Within r²SCAN, AlCu2Li (#225) is found to have a magnetic moment of 0.00 μB/atom.
Al2VO8P (#154) was studied in r2SCAN+U, where its E_f equals -2.85 eV/atom.
TcSb2 (#58) was studied in r2SCAN+rVV10, where its magnetic moment equals 0.32 μB/atom.
Within r2SCAN+rVV10, Mn2NI (#33) is found to have a volume per atom of 20.2 Å^3/atom.
Within r2SCAN+rVV10, Rb2ZrO3 (C2/m) is found to have an E_f of -2.64 eV/atom.
Cu2ZnSiSe4 (Pmn21) was studied in PBE, where its volumetric mass density equals 5.10 g/cm^3, its decomposition energy (negative if stable) equals 8 meV/atom and its E_coh equals 3.30 eV/atom. Experiment gives Cu2ZnSiSe4 (Pmn21) a density of 5.25 g/cm³.
Within HSE06, Cs3N5O4 (#44) is found to have an E_f of -0.62 eV/atom.
GdLiCs2I6 (#186) was studied in PBE, where its volumetric mass density equals 4.35 g/cm^3, its decomposition energy (negative if stable) equals 4 meV/atom and its E_coh equals 2.93 eV/atom.
Within r²SCAN, V5N4 (#87) is found to have a highest magnetic moment on any atom of 0.94 μB, a spontaneous magnetization of 0.00 T, an absolute value of the spin polarization at EF of 0.0 % and an energy by which FM order is favored over the best competing order of -23 meV per magnetic atom.
AuCsTe (#51) was studied in r2SCAN+rVV10, where its elastic shear modulus equals 7.4 GPa and its Young's modulus equals 19.4 GPa.
Mn2Mg2AsBr5 (#164) was studied in r2SCAN+U+rVV10, where its volume per atom equals 25.2 Å^3/atom.
NaCu2TiO4 (I-42m) was studied in r²SCAN, where its E_f equals -1.83 eV/atom.